{"formula": "a C dangling bond (backed by three Si, a C adatom over a second-layer C) with added H near the interface of SiO2 on the polar faces of 4H-SiC (model 2)", "case": "0.4 Å into the amorphous SiO2 from interface 1, the Si face, (0001), of 4H-SiC against SiO2", "xc": "r2SCAN", "remark": "one site in one model; a lower structure may be missing; the same calculation in HSE06 missed its lab check", "binding energy (positive if bound) relative to interstitial H 7.2 Å into the 4H-SiC (Fermi level at mid-gap of 4H-SiC) [eV]": 3.80, "binding energy (positive if bound) relative to interstitial H 7.2 Å into the 4H-SiC (Fermi level at the CBM of 4H-SiC) [eV]": 3.56}